{"formula": "ordered Hf0.5Zr0.5O2", "sg": "P21, #4", "case": "Si on the Zr site (Si_Zr), alloy with ordered site occupancies", "xc": "r2SCAN", "remark": "this charge state isn't settled", "distance from the Si atom to its nearest neighbour, O (charge +2) [Å]": 1.68, "displacement of the Si atom from the lattice site (charge +2) [Å]": 0.24}
{"formula": "alpha-Al2O3", "case": "Si on the Al site (Si_Al)", "xc": "HSE06", "distance from the Si atom to its nearest neighbour, O (charge +1) [Å]": 1.77, "displacement of the Si atom from the lattice site (charge +1) [Å]": 0.05, "distance from the Si atom to its nearest neighbour, O (charge -1) [Å]": 1.97, "displacement of the Si atom from the lattice site (charge -1) [Å]": 0.27}
{"formula": "B-Ta2O5", "case": "Si on the Ta site (Si_Ta)", "xc": "HSE06", "distance from the Si atom to its nearest neighbour, O (charge +3) [Å]": 1.62, "displacement of the Si atom from the lattice site (charge +3) [Å]": 1.62, "distance from the Si atom to its nearest neighbour, O (charge -1) [Å]": 1.73, "displacement of the Si atom from the lattice site (charge -1) [Å]": 0.15}
{"formula": "rutile SnO2", "case": "Si on the O site (Si_O)", "xc": "HSE06", "remark": "this charge state isn't settled", "distance from the Si atom to its nearest neighbour, O (charge +6) [Å]": 1.63, "displacement of the Si atom from the lattice site (charge +6) [Å]": 2.80, "distance from the Si atom to its nearest neighbour, O (charge +4) [Å]": 1.64, "displacement of the Si atom from the lattice site (charge +4) [Å]": 3.00}
{"formula": "alpha-Ga2O3", "sg": "R-3c, #167", "case": "Si interstitial (Si_i)", "xc": "DD-RSH-CAM", "distance from the Si atom to its nearest neighbour, O (charge +4) [Å]": 1.78, "distance from the Si atom to its nearest neighbour, O (charge +2) [Å]": 1.64, "distance from the Si atom to its nearest neighbour, O (charge 0) [Å]": 1.78}
{"formula": "YAG (Y3Al5O12)", "sg": "Ia-3d, #230", "case": "Si on the Y site (Si_Y)", "xc": "DD-RSH-CAM", "distance from the Si atom to its nearest neighbour, O (charge +1) [Å]": 1.70, "displacement of the Si atom from the lattice site (charge +1) [Å]": 0.93, "distance from the Si atom to its nearest neighbour, O (charge 0) [Å]": 1.68, "displacement of the Si atom from the lattice site (charge 0) [Å]": 0.92, "distance from the Si atom to its nearest neighbour, O (charge -1) [Å]": 1.80, "displacement of the Si atom from the lattice site (charge -1) [Å]": 0.75}
{"formula": "B-Nb2O5", "sg": "C2/c, #15", "case": "Si interstitial (Si_i)", "xc": "HSE06", "remark": "this charge state isn't settled", "distance from the Si atom to its nearest neighbour, O (charge +4) [Å]": 1.76, "distance from the Si atom to its nearest neighbour, O (charge +3) [Å]": 1.74}
{"formula": "WO3", "sg": "P21/c, #14", "case": "Si on the W site (Si_W)", "xc": "r2SCAN", "remark": "this charge state isn't settled", "distance from the Si atom to its nearest neighbour, O (charge +1) [Å]": 1.65, "displacement of the Si atom from the lattice site (charge +1) [Å]": 0.59, "distance from the Si atom to its nearest neighbour, O (charge -2) [Å]": 1.70, "displacement of the Si atom from the lattice site (charge -2) [Å]": 0.03}
{"formula": "ZnInGaO4", "sg": "R3m, #160", "case": "Si on the In site (Si_In)", "xc": "r2SCAN", "distance from the Si atom to its nearest neighbour, O (charge +1) [Å]": 1.86, "displacement of the Si atom from the lattice site (charge +1) [Å]": 0.02}
{"formula": "ZrO2", "sg": "Pca21", "case": "Si on Zr's site", "xc": "r2SCAN", "distance from the Si atom to its nearest neighbour, O (charge 0) [Å]": 1.74, "displacement of the Si atom from the lattice site (charge 0) [Å]": 0.27, "distance from the Si atom to its nearest neighbour, O (charge -1) [Å]": 1.69, "displacement of the Si atom from the lattice site (charge -1) [Å]": 0.59, "distance from the Si atom to its nearest neighbour, O (charge -2) [Å]": 1.75, "displacement of the Si atom from the lattice site (charge -2) [Å]": 0.51}
{"formula": "cubic SrTiO3", "sg": "Pm-3m", "case": "Si on Ti's site", "xc": "HSE06", "distance from the Si atom to its nearest neighbour, O (charge +2) [Å]": 1.68, "displacement of the Si atom from the lattice site (charge +2) [Å]": 0.29, "distance from the Si atom to its nearest neighbour, O (charge 0) [Å]": 1.84, "displacement of the Si atom from the lattice site (charge 0) [Å]": 0.00}
{"formula": "wurtzite ZnO", "sg": "P63mc", "case": "Si on Zn's site", "xc": "DD-RSH-CAM", "distance from the Si atom to its nearest neighbour, O (charge +2) [Å]": 1.65, "displacement of the Si atom from the lattice site (charge +2) [Å]": 0.01}
{"formula": "hexagonal La2O3", "sg": "P-3m1, #164", "case": "Si interstitial (Si_i)", "xc": "r2SCAN", "distance from the Si atom to its nearest neighbour, O (charge +4) [Å]": 1.62, "distance from the Si atom to its nearest neighbour, O (charge +2) [Å]": 1.70, "distance from the Si atom to its nearest neighbour, O (charge 0) [Å]": 1.76}
{"formula": "rutile (TiO2)", "case": "Si on the O site (Si_O)", "xc": "HSE06", "remark": "this charge state isn't settled", "distance from the Si atom to its nearest neighbour, O (charge +6) [Å]": 1.62, "displacement of the Si atom from the lattice site (charge +6) [Å]": 1.68}
{"formula": "wurtzite BeO", "sg": "P63mc, #186", "case": "Si on the Be site (Si_Be)", "xc": "r2SCAN", "distance from the Si atom to its nearest neighbour, O (charge -3) [Å]": 1.88, "displacement of the Si atom from the lattice site (charge -3) [Å]": 0.57, "distance from the Si atom to its nearest neighbour, O (charge -4) [Å]": 1.82, "displacement of the Si atom from the lattice site (charge -4) [Å]": 0.48}
{"formula": "trigonal YOF", "case": "Si interstitial (Si_i)", "xc": "HSE06", "remark": "the guest may have taken a host atom's site; this charge state isn't settled", "distance from the Si atom to its nearest neighbour, O (charge +4) [Å]": 1.63}